Simulation summary

D019 Co3Mo in P63/mmc, no. 194, Mn incorporated on the Mo sublattice (MnMo), 1/6 substitution; DFT (PBEsol); density of states within about 0.4 eV of the Fermi level: 1.079 states/eV per atom; spin polarisation near the Fermi level: 13.77 %; net spin moment of the cell: 6.016 μB; largest spin moment on one atom: 1.850 μB
TiRu4NiAl2 in R-3m, neutral Ru vacancy (14-fold site), 32-atom cell; HISS; density of states within about 0.4 eV of the Fermi level: 0.370 states/eV per atom
NbPt9Sc2 in P4/mmm, no. 123, Er incorporated on the Sc sublattice (ErSc), 1/4 substitution; HSE06 hybrid DFT (remark: doubtful); density of states within about 0.4 eV of the Fermi level: 0.294 states/eV per atom
C4Hf3Ti2W3 in P3m1, no. 156; r2SCAN meta-GGA; density of states within about 0.4 eV of the Fermi level: 0.718 states/eV per atom
ThSiSe in I4/mmm; HISS (remark: doubtful); density of states within about 0.4 eV of the Fermi level: 0.097 states/eV per atom
CuNiRu2 in P2/m, no. 10; rev-vdW-DF2; density of states within about 0.4 eV of the Fermi level: 1.242 states/eV per atom
Sr2Rh3AgSb4 in P-4m2, Ru substituting for Rh (4-fold site), 8.33% Ru; r2SCAN meta-GGA; density of states within about 0.4 eV of the Fermi level: 0.531 states/eV per atom
Cr4Mo5 in I4/mmm, no. 139, neutral Cr-site vacancy (VCr), 27 atoms per supercell; DFT (PBEsol) (remark: doubtful); density of states within about 0.4 eV of the Fermi level: 0.812 states/eV per atom
FeGe3Mn4 in P-31m, no. 162, neutral Fe-on-Ge antisite (FeGe), 32 atoms per supercell; HSE03; density of states within about 0.4 eV of the Fermi level: 0.330 states/eV per atom; spin polarisation near the Fermi level: -26.26 %; net spin moment of the cell: 69.56 μB; largest spin moment on one atom: 3.935 μB
N7Nb4Zr3 in Cm, no. 8, neutral Zr-site vacancy (VZr) (site 2 of 3), 42 atoms per supercell; r2SCAN+SOC; density of states within about 0.4 eV of the Fermi level: 0.227 states/eV per atom
IrTi in Cmcm, no. 63; DFT (PBEsol); density of states within about 0.4 eV of the Fermi level: 0.788 states/eV per atom; shear modulus (Hill average): 87.12 GPa; Young's modulus (Hill average): 233.9 GPa; Poisson's ratio (Hill average): 0.343; longitudinal speed of sound in a polycrystal: 5.162 km/s; transverse speed of sound in a polycrystal: 2.525 km/s
CrAu12In3 in P4/mmm, Ag substituting for In (site 1 of 2), 1 in 6; r2SCAN meta-GGA; density of states within about 0.4 eV of the Fermi level: 0.329 states/eV per atom; spin polarisation near the Fermi level: 1.26 %; net spin moment of the cell: 8.892 μB; largest spin moment on one atom: 4.027 μB
Rh4Sn3Sb in Pm, neutral Sb vacancy, 32-atom cell; DFT (PBEsol); density of states within about 0.4 eV of the Fermi level: 0.493 states/eV per atom
Al4HfTi2 in I4/mmm, no. 139, Pb incorporated on the Al sublattice (PbAl), 1/16 substitution; r2SCAN meta-GGA; density of states within about 0.4 eV of the Fermi level: 0.640 states/eV per atom
MoSi2-type AlAu2, Ag incorporated on the Al sublattice (AgAl), 1/9 substitution; HSEsol; density of states within about 0.4 eV of the Fermi level: 0.207 states/eV per atom
AsHfPZr in P-6m2, no. 187, Cl incorporated on the P sublattice (ClP), 1/8 substitution; DFT (PBEsol); density of states within about 0.4 eV of the Fermi level: 0.302 states/eV per atom
In3Zn2 in P63/mmc, no. 194; HISS; density of states within about 0.4 eV of the Fermi level: 0.316 states/eV per atom
HfSi2Zr in Amm2, no. 38, Ge incorporated on the Si sublattice (GeSi) (next to 4 Hf, 2 Si and 3 Zr), 1/12 substitution; optB88-vdW; density of states within about 0.4 eV of the Fermi level: 0.323 states/eV per atom
Co4Rh3Ru5 in P3m1, no. 156; r2SCAN+rVV10; density of states within about 0.4 eV of the Fermi level: 0.967 states/eV per atom; spin polarisation near the Fermi level: -15.59 %; largest spin moment on one atom: 2.044 μB
Ge8SiSn5 in Cm, no. 8; HSE06 hybrid DFT; density of states within about 0.4 eV of the Fermi level: 0.039 states/eV per atom
P4Ru6Y in P-6m2, no. 187, neutral Ru-on-P antisite (RuP) (9-fold site), 33 atoms per supercell; optB88-vdW (remark: doubtful: the average over energy may be far from the value at the Fermi level itself, and can even change the other way); density of states within about 0.4 eV of the Fermi level: 0.435 states/eV per atom
HfNi2Si3Ti2 in Pm, no. 6, neutral Ni-site vacancy (VNi) (3-fold site), 32 atoms per supercell; BEEF-vdW; density of states within about 0.4 eV of the Fermi level: 0.817 states/eV per atom
MgScPdNi in F-43m, neutral Sc-on-Mg antisite, 32-atom cell; r2SCAN meta-GGA; density of states within about 0.4 eV of the Fermi level: 0.596 states/eV per atom
D019 Fe3Ga in P63/mmc, Pt substituting for Fe, 16.7% Pt; HSE06 hybrid DFT; density of states within about 0.4 eV of the Fermi level: 0.326 states/eV per atom; spin polarisation near the Fermi level: -29.64 %; net spin moment of the cell: 14.63 μB; largest spin moment on one atom: 3.147 μB